[LAK on r2SCAN geometries] amorphous InGaZnO4 of low density (5.53 g/cm³), In atom (bonded to 6 O at 2.11 to 2.40 Å), defect-free, quenched sample 4 (remark: such values missed their lab check, which had only other elements; a learned potential made the glass): quadrupole coupling C_Q of ¹¹⁵In = 217 MHz